formula & symmetry & functional & absorption cross section per unit volume of a small sphere in water from 400 to 700 nm [μm²/μm³] & absorption cross section per unit volume of a small sphere in water from 700 to 1350 nm [μm²/μm³] \\
\hline
La2NiPt4Ga3 & P-4m2 & DFT-r2SCAN & 22 & 4.7 \\
Hf2Rh5Al & Pbam & DFT-r2SCAN & 9.3 & 5.1 \\
BaCuSb & P-6m2 & r²SCAN+rVV10 & 14 & 0.51 \\
Na3AuGe4 & Pmmn & DFT-r2SCAN & 12 & 4.4 \\
HfZr2NiIr2Ga3 & Amm2 & DFT-r2SCAN & 10 & 3.4 \\
HfRhPdGa & I-4m2 & DFT-r2SCAN & 10 & 3.9 \\
ScNbFe2 & P4/mmm & DFT-r2SCAN & 10 & 3.4 \\
Mg2HfTa3N6 & C2/m & DFT-r2SCAN & 23 & 6.0 \\
Mg4Ir2In5 & P2/m & DFT-r2SCAN & 14 & 3.0 \\
YPt6Zn & P4/mmm & DFT-r2SCAN & 11 & 4.5 \\
Ga3Al5 & Cmmm & DFT-r2SCAN & 1.9 & 0.75 \\
CaPdGa2Si & Cmcm & DFT-r2SCAN & 15 & 5.7 \\